Simulation summary

Within DFT-r2SCAN, Ga2Pd2ScSn (P-3m1, trigonal) is found to have an electric field gradient Vzz at Sn of -11.2 ×10²¹ V/m² and a ηQ(Sn) of 0.00.

Within r²SCAN+rVV10 shifted to the HSE06 gap, ErS6Y3 (R-3, rhombohedral) is found to have a static index of refraction (electronic only) of 2.32, a high-frequency dielectric constant ε∞ of 5.39, a n at 589 nm of 2.44, a Δn (long-wavelength limit) of 0.033, a Δn at 589 nm of 0.035 and an Abbe number Vd of 16.

Within r²SCAN+U shifted to the HSE06 gap, CaVF5 (C2/c) is found to have a refractive index along the c axis at 589 nm of 1.44, an index of refraction for b-polarized light (589 nm) of 1.48 and a refractive index at 589 nm normal to the bc plane of 1.50.

Within DFT-r2SCAN, AsCuS2 (Pna21, orthorhombic) is found to have a ΔE_hull of 101 meV atom⁻¹, a crystal binding energy relative to isolated atoms of 3.34 eV atom⁻¹ and a D_calc of 3.97 g cm⁻³.